Computed values

When VAg [P4/nmm] (under 16 GPa) is calculated with DFT (r2SCAN), the softest optical mode frequency at q = 0 (negative if unstable) is 154.6 cm^-1.
When strontium gallate (SrGa₂O₄) [P2₁] is calculated with DSH, the calculated band gap is 6.7 eV. In the lab, SrGa2O4 (phase not stated) shows an optical gap of 4.7 eV (optical absorption).
When CdIrF6 [R-3] is calculated with SevenNet-l3i5 (machine-learned potential) (remark: without LO-TO splitting), the top zone-centre optical mode is 595 cm^-1.
When Sr₃Sc₂O₅S [P4/mmm] (+0.75% (001) biaxial strain) is calculated with hybrid DFT (HSE06), the calculated E_g (direct) is 4.692 eV.
We ran DFT-PBEsol on Be3ZnSe4 [P-43m] and found that its calculated E_g (direct) is 2.554 eV.
When CdSc₂SeTe₃ [P1] is calculated with r2SCAN+D3(BJ)-ATM+SOC, the E_form is -1.1 eV atom⁻¹.
When TaFeIrZn [F4̄3m] is calculated with DFT (r2SCAN), the volume is 14 Å^3/atom.
When Mn₂Fe₄Al₃Sn₃ [Imm2] is calculated with PBEsol+DMFT, the largest lasting magnetic moment of any d shell in the paramagnetic regime is 2.689 μB and the max. d-shell μ_inst is 3.045 μB.
When zinc orthosilicate phase III ([001]–[010] shear strain: +1.5%) is calculated with r2SCAN+D4, the energy relative to the unstrained structure is 0.360 meV/atom and the τ_shear is 0.631 GPa.
When AuAlSeS [P1̄] is calculated with WC (remark: doubtful: it includes the strain energy of another functional's geometry), the E_form is -0.6 eV atom⁻¹.
When NbW [Cmme] is calculated with DFT (r2SCAN), the volume is 17 Å^3/atom.
We ran DFT-PBEsol on YPdP [F4̄3m] (remark: doubtful) and found that its average ε_∞ is 16.22, its mean phonon thermal conductivity κ_ph at a temperature of 300 K is 4.663 W/(m K), its mean phonon thermal conductivity κ_ph at 300 K, excluding phonon-isotope scattering is 4.695 W/(m K) and its direction-averaged n(0) is 4.027.